r²SCAN gives a neutral Al vacancy (site 1 of 5) in GaAl5N6 (P3m1) (48-atom cell) a cell spin magnetic moment of 3.002 μ_B and a maximum site-projected spin moment of 0.523 μ_B.
r²SCAN+rVV10 predicts that a neutral Y-on-Li antisite defect in LiYS$_2$ (I4$_1$/amd) (32-atom supercell) (remark: doubtful: the moment doesn't fit the electron count, so bands are partly filled on this k-mesh) has a cell spin magnetic moment of 1.037 μ_B and a maximum site-projected spin moment of 0.109 μ_B.
PBEsol gives S substituting for Cl (12-fold site) in Ba2SrCl6 (P-62m) (2.78% S) a cell spin magnetic moment of 1 μ_B and a maximum site-projected spin moment of 0.708 μ_B.
r²SCAN gives a neutral missing N atom (next to 4 Ga) in ordered Ga$_{0.4}$Al$_{0.6}$N (I-4m2) (50-atom supercell) a cell spin magnetic moment of 1 μ_B and a maximum site-projected spin moment of 0.042 μ_B.
TASK gives a W-for-Mo substitution (site 1 of 2) in α-NiMoO$_4$ (25% W substitution) a cell spin magnetic moment of 7.999 μ_B and a maximum site-projected spin moment of 1.699 μ_B.
PBEsol gives a neutral missing O atom (site 1 of 2) in CaBi$_2$O$_6$ (P4$_2$/mnm) (36-atom supercell) (remark: doubtful) a cell spin magnetic moment of 0.222 μ_B and a maximum site-projected spin moment of 0.047 μ_B.
r²SCAN+rVV10 gives Al substituting for C in Rb2CN2 (C2/m) (1 in 7) a cell spin magnetic moment of 1 μ_B and a maximum site-projected spin moment of 0.383 μ_B.
r²SCAN gives a neutral Fe-on-Nb antisite defect in FeNbF$_6$ (Fm-3m) (32-atom supercell) a cell spin magnetic moment of 19 μ_B and a maximum site-projected spin moment of 4.045 μ_B.
TM gives a neutral Ti-on-Sr antisite in Sr2ZrTiO6 (C2/m) (30-atom cell) a cell spin magnetic moment of 2.003 μ_B and a maximum site-projected spin moment of 0.879 μ_B.
PBEsol gives a Ru-for-In substitution (site 2 of 6) in In$_6$Al$_2$P$_7$Sb (R3m) (1/18 substitution) a cell spin magnetic moment of 1 μ_B and a maximum site-projected spin moment of 0.345 μ_B.
PBEsol gives Pb substituting for Mn in LuMnO3 (Pnma) (12.5% Pb) a cell spin magnetic moment of 27 μ_B and a maximum site-projected spin moment of 3.338 μ_B.
PBEsol gives a neutral In-on-Cr antisite in InCrO3 (R-3) (40-atom cell) a cell spin magnetic moment of 21 μ_B and a maximum site-projected spin moment of 2.519 μ_B.